According to r2SCAN, AgCuO2 (No. 14) ([100]–[010] shear strain: +5.4%) has a nearest-neighbor distance averaged over all atoms of 1.931 angstrom, a shortest Cu–neighbor distance in the first coordination shell of 1.850 angstrom and a longest center-to-vertex distance in the Cu coordination polyhedron of 1.883 angstrom.
At the PBEsol level, V5Te4 (No. 87) ([001]–[110] shear strain: +2.25%) shows a nearest-neighbor distance averaged over all atoms of 2.620 angstrom, a shortest Te–neighbor distance in the first coordination shell of 2.726 angstrom and a longest center-to-vertex distance in the Te coordination polyhedron of 2.807 angstrom.
At the r2SCAN level, Bi2PS (No. 166) (at the lattice parameters of Bi2AsS) shows a nearest-neighbor distance averaged over all atoms of 2.955 angstrom and a mean distance between the phosphorus site and the 6 closest atoms of 2.930 angstrom.
At the PBEsol level, Ba3Y4O9 (R3) (+2% biaxial strain in the (10-10) plane, other dimensions held) shows a nearest-neighbor distance averaged over all atoms of 2.321 angstrom, a shortest O–neighbor distance in the first coordination shell of 2.206 angstrom and a longest center-to-vertex distance in the O coordination polyhedron of 2.480 angstrom.
According to HSE06, CuCd2GaS4 (I-42m) (-1.5% uniaxial strain along [001], other dimensions held) has a nearest-neighbor distance averaged over all atoms of 2.357 angstrom, a shortest S–neighbor distance in the first coordination shell of 2.291 angstrom and a longest center-to-vertex distance in the S coordination polyhedron of 2.520 angstrom.
According to r2SCAN+D3(BJ), 4Hc-TaSe2 ([11-20]–[0001] shear strain: +2.25%) has a nearest-neighbor distance averaged over all atoms of 2.591 angstrom, a shortest Se–neighbor distance in the first coordination shell of 2.589 angstrom and a longest center-to-vertex distance in the Se coordination polyhedron of 2.598 angstrom.
At the HSE06+D3 level, C6H4F4Br2N2 (P-1) (on the lattice of C6H4F4I2N2) shows a nearest-neighbor distance averaged over all atoms of 1.292 angstrom and a mean first-shell distance at the Br site of 1.928 angstrom.
According to rev-vdW-DF2, 2H-VS2 ([1-100]–[0001] shear strain: +1.2%) has a nearest-neighbor distance averaged over all atoms of 2.349 angstrom, a shortest S–neighbor distance in the first coordination shell of 2.349 angstrom and a longest center-to-vertex distance in the S coordination polyhedron of 2.352 angstrom.
At the r2SCAN level, UTcC2 (No. 62) ([001]–[100] shear strain: +3%) shows a nearest-neighbor distance averaged over all atoms of 2.169 angstrom, a shortest U–neighbor distance in the first coordination shell of 2.349 angstrom and a longest center-to-vertex distance in the U coordination polyhedron of 2.504 angstrom.
At the r2SCAN level, YSc3Pd8Cu4 (No. 71) (uniaxial ε_[001] = +1.5%, ε_⊥ = 0) shows a nearest-neighbor distance averaged over all atoms of 2.742 angstrom, a shortest Cu–neighbor distance in the first coordination shell of 2.717 angstrom and a longest center-to-vertex distance in the Cu coordination polyhedron of 3.001 angstrom.
At the HSE06 level, ScAgHfS4 (Imma) (-3% uniaxial strain along [010], other dimensions held) shows a nearest-neighbor distance averaged over all atoms of 2.493 angstrom, a shortest Hf–neighbor distance in the first coordination shell of 2.514 angstrom and a longest center-to-vertex distance in the Hf coordination polyhedron of 2.544 angstrom.
According to r2SCAN, Nb6AlGaC2 (No. 38) ((010) in-plane biaxial strain of +3%, no out-of-plane cell relaxation) has a nearest-neighbor distance averaged over all atoms of 2.327 angstrom, a shortest Nb–neighbor distance in the first coordination shell of 2.215 angstrom and a longest center-to-vertex distance in the Nb coordination polyhedron of 2.242 angstrom.
According to PBEsol, Au4Pt3 (No. 44) (at the lattice parameters of Ru4Pt3) has a nearest-neighbor distance averaged over all atoms of 2.687 angstrom and a mean distance between the gold site and the 12 closest atoms of 2.711 angstrom.
At the r2SCAN level, CdIr2Ga2 (P4/mbm) (on the lattice of MgIr2Ga2) shows a nearest-neighbor distance averaged over all atoms of 2.594 angstrom and a mean distance between the cadmium site and the 14 closest atoms of 2.974 angstrom.
According to rev-vdW-DF2, BiGaAs2 (No. 160) (at the lattice parameters of BiSbAs2) has a nearest-neighbor distance averaged over all atoms of 2.639 angstrom and a mean distance between the gallium site and the 3 closest atoms of 2.463 angstrom.
At the r2SCAN level, CaPbTeO6 (No. 149) (at the lattice parameters of SrPbTeO6) shows a nearest-neighbor distance averaged over all atoms of 2.042 angstrom and a mean distance between the calcium site and the 6 closest atoms of 2.523 angstrom.
At the PBEsol level, Fe2Au6Li (No. 12) (at the lattice parameters of Fe2Au6Cu) shows a nearest-neighbor distance averaged over all atoms of 2.665 angstrom and a mean distance between the lithium site and the 12 closest atoms of 2.764 angstrom.
According to r2SCAN, Zr2CoZn (No. 123) (at the lattice parameters of Ti2CoZn) has a nearest-neighbor distance averaged over all atoms of 2.610 angstrom and a mean distance between the zirconium site and the 14 closest atoms of 2.806 angstrom.
At the PBEsol level, Ni4Sn (No. 166) (at the lattice parameters of Cu4Sn) shows a nearest-neighbor distance averaged over all atoms of 2.561 angstrom and a mean first-shell distance at the Ni site of 2.673 angstrom.
At the r2SCAN level, GaB4AsSb4 (No. 8) ((001) in-plane biaxial strain of -3.6%, no out-of-plane cell relaxation) shows a nearest-neighbor distance averaged over all atoms of 2.194 angstrom, a shortest As–neighbor distance in the first coordination shell of 2.054 angstrom and a longest center-to-vertex distance in the As coordination polyhedron of 2.139 angstrom.
According to r2SCAN, In6GaAs6Sb (No. 160) (at the lattice parameters of In6GaP6Sb) has a nearest-neighbor distance averaged over all atoms of 2.558 angstrom and a mean distance between the arsenic site and the 4 closest atoms of 2.561 angstrom.
At the r2SCAN level, Zr4NiGaN2 (No. 187) ((0001) in-plane biaxial strain of +1.5%, no out-of-plane cell relaxation) shows a nearest-neighbor distance averaged over all atoms of 2.429 angstrom, a shortest Ni–neighbor distance in the first coordination shell of 2.692 angstrom and a longest center-to-vertex distance in the Ni coordination polyhedron of 2.692 angstrom.
At the r2SCAN level, Au5Ag4Bi (No. 156) (at the lattice parameters of Au5In4Bi) shows a nearest-neighbor distance averaged over all atoms of 2.829 angstrom and a mean first-shell distance at the Ag site of 3.044 angstrom.
According to r2SCAN, Mn2FeCo (No. 38) ((001) in-plane biaxial strain of +1%, no out-of-plane cell relaxation) has a nearest-neighbor distance averaged over all atoms of 2.346 angstrom, a shortest Co–neighbor distance in the first coordination shell of 2.322 angstrom and a longest center-to-vertex distance in the Co coordination polyhedron of 2.510 angstrom.